## transition state of the gas-phase protolysis MoH2Cp2 + CH3CH(CH3)OH → MoH(CH3CH(CH3)O)Cp2 + H2, reaction path with 2S+1 = 1
ωB97X-D3(BJ) results
Mo-H distance (breaking bond): 2.39 Å
Mo-H Mayer bond order (breaking bond): 0.35
H-O distance (breaking bond): 1.32 Å
H-O Mayer bond order (breaking bond): 0.27
Mo-O distance (forming bond): 2.66 Å
Mo-O Mayer bond order (forming bond): 0.31

## bimolecular gas-phase exchange MoH₃Cl₂ + BH₃ → MoH₄Cl + BH₂Cl
ωB97X-D3(BJ) results
Mo-H distance (new bond in the first product): 1.64 Å
Mo-H Mayer bond order (new bond in the first product): 0.92
Hirshfeld charge on the Mo in the first product: 0.52 e

## the gas-phase reaction MoH2Cp2 + Si(OH)(CH3)(OSiH3)2 → MoH(OSi(CH3)(OSiH3)2)Cp2 + H2, second reactant: a molecular model of a silanol beside a methyl; surface modeled: a low-k organosilicate
ωB97X-D3(BJ) results
Mo-H distance (reacting bond in the first reactant): 1.67 Å
Mo-H Mayer bond order (reacting bond in the first reactant): 0.84
Hirshfeld charge on the Mo in the first reactant: 0.35 e
H-O distance (reacting bond in the second reactant): 0.96 Å
H-O Mayer bond order (reacting bond in the second reactant): 0.93